Compound, Space group, Case, Method, Remark, Energy of substitution [eV]
Al6HfMgN8, "C2/m, #12", "O at the N position (site 2 of 4), site fraction 1/16", PBEsol, doubtful, -1.90
In4GaN5, R3m, "O substituting for N (site 5 of 5), 1 in 15", PBEsol, -, -2.30
AgF12P2, -, "As at the P position in a sheet, site fraction 1/6", HSE06, doubtful: it includes the strain energy of another functional's geometry, 3.05
Cu5Pt3, "Cmmm, #65", "Cd at the Cu position (site 1 of 3), site fraction 1/20", PBEsol, -, -0.21
HfSi2, C2/c, "Sn substituting for Si (next to 4 Hf and 4 Si), 1 in 20", HSE06, -, 0.88
Br4Cu2KLi, "I222, #23", "Mg at the Li position, site fraction 1/4", HSE06, doubtful: it includes the strain energy of another functional's geometry, 2.49
As3Be4Na, "P4/mmm, #123", "Li at the Na position, site fraction 1/8", HSE06, -, 0.38
beta-MgMoO4, -, "Ta at the Mo position (site 2 of 2), site fraction 1/4", HSE06, -, 0.07
Nb2NiS4Se2, -, "Te at the S position (next to 3 Nb) in a sheet, site fraction 1/12", r2SCAN+SOC, doubtful: it includes the strain energy of another functional's geometry, 0.99
tetragonal zircon BiVO4, I41/amd, "Y substituting for Bi, 1 in 6", PET-MAD-S 1.6 (machine-learned potential), -, -7.03
tetragonal SrHfO3, I4/mcm, "C substituting for O (6-fold site), 1 in 18", SevenNet-0 (machine-learned potential), -, 7.87
Co8ScZr3, "R3m, #160", "Lu at the Sc position, site fraction 1/4", r²SCAN, -, 0.34
Zn2SnSiN4, Pmn21, "Bi substituting for Si, 1 in 4", LDA, doubtful: it includes the strain energy of another functional's geometry, 7.19
AuPd3Zn4, "P4/mmm, #123", "Cu at the Au position, site fraction 1/4", GAM, doubtful: it includes the strain energy of another functional's geometry, 0.21
MnNi3S4, "P-43m, #215", "N at the S position, site fraction 1/16", r²SCAN, -, 1.76
tetragonal FeSi2, -, "Sc at the Fe position, site fraction 1/8", BEEF-vdW, doubtful, 2.65
C2NaO2, "P2_1/c, #14", "Ca at the Na position, site fraction 1/8", vdW-DF-cx, doubtful: it includes the strain energy of another functional's geometry, -1.00
O8Sr6Ti, "Fm-3m, #225", "Sc at the Sr position, site fraction 1/12", vdW-DF-cx, doubtful: it includes the strain energy of another functional's geometry, 0.58
Co7Ge6Hf4, "Im-3m, #229", "Nb at the Hf position, site fraction 1/8", PBEsol, -, 1.14
Mo2S5Te3V2, "Cm, #8", "Se at the Te position (site 3 of 3), site fraction 1/6", rVV10, -, -0.80
Cd2SeTe3Zn2, "P-4m2, #115", "Sb at the Te position (next to 2 Cd and 2 Zn), site fraction 1/12", SevenNet-l3i5+D3(BJ) (machine-learned potential), -, 1.12
La3Pd2NiSn3, P31m, "Al substituting for Sn, 1 in 9", HSE06, -, 0.41
BaGe3, "I4/mmm, #139", "Ca at the Ba position (12-fold site), site fraction 1/8", r²SCAN, doubtful, 0.49
BiIn2LaSe4, "P2/m, #10", "As at the Se position (next to 2 Bi, 3 In and 1 La), site fraction 1/16", HSE06, doubtful: it includes the strain energy of another functional's geometry, 1.41
CaO8S2Sr, "P-3m1, #164", "N at the O position (1-fold site), site fraction 1/24", SevenNet-0 (machine-learned potential), -, 4.61
PTa, "I4_1md, #109", "Cl at the P position, site fraction 1/18", r2SCAN+rVV10, doubtful, 2.02
6H-BaO3Ru, -, "Lu at the Ba position (site 2 of 2), site fraction 1/6", MACE-MPA-0 (machine-learned potential), -, -0.94
1T-NbS2, P-3m1, "Ta substituting for Nb, 1 in 9", HSE06+D3(BJ), doubtful: it includes the strain energy of another functional's geometry, -0.32
ScFe2SnO6, R3, "In substituting for Sn, 1 in 4", r²SCAN, doubtful, -0.76
EuLaI4, C2/c, "Ti substituting for Eu, 1 in 4", PBEsol, -, 3.68
Hf2N6Nb3Ta, "P3m1, #156", "Pb at the Hf position (site 1 of 2), site fraction 1/8", BEEF-vdW, doubtful: it includes the strain energy of another functional's geometry, 7.15
CdHg3S4, "Pmn2_1, #31", "Bi at the Cd position, site fraction 1/4", HSE06, doubtful: it includes the strain energy of another functional's geometry, 2.38